Calculations on Mo diffusion along the coincidence interface of Ir(111) with Ti-terminated TiN(111) (matched at 16:13 surface cells, rotated by 13.9°, TiN strained by 0.8% and 0.8%) with RPBE (remark: the same calculation in r2SCAN missed its lab check; an idealized interface; metastable, as the host can rebuild around the defect) yield an energy of the Mo_Ir–v_Ir pair above the most favourable Mo configuration there of 1.17 eV.

With DFT-r2SCAN, we obtain for an N vacancy with added 2 H near the interface of pseudomorphic Al0.25Ga0.75N on GaN(0001) (1.0 Å into the Al0.25Ga0.75N from interface 1, the Ga face, (0001), of GaN against Al0.25Ga0.75N) (remark: one site in one model; the same calculation in HSE06 missed its lab check) an Et − Ev (+3/+1), GaN of 0.38 eV.

Calculations on Rh on Zn's site in Zn4SeS3 [P-43m] (an ordered alloy) with DFT-r2SCAN yield a Bader charge of the Rh atom in charge state +2 of 0.59 e, a Bader charge of the Rh atom in charge state 0 of 0.56 e and a Bader charge of the Rh atom in charge state -1 of 0.32 e.

Calculations on the Al-S complex formed by replacing two Ru atoms with one Al and one S in Ru [P6_3/mmc] (supercell, N_sites = 96) with DFT-r2SCAN (remark: this method missed its lab check on indium's pairs in Cu and Ag; the interaction reaches far, so further shells and periodic images may matter) yield an E_bind for the most energetically favourable geometry found (positive if bound) of 0.297 eV.